First-principles data

According to PBE, beta-Si₃N₄ ((0001) biaxial strain, ε = -0.75%) has a length of lattice vector a of 7.606 Å, a lattice parameter c of 2.936 Å, a density of 3.167 g cm⁻³, a mean nearest-neighbour distance of 1.736 Å, a smallest first-neighbour distance of silicon of 1.733 Å and a longest Si bond length in the first coordination shell of 1.745 Å. When unstrained Si3N4 (β, P63/m) is measured, a = 7.608, c = 2.911 Å and the density is 3.1 g/cm³ (ceramic, hot-pressed).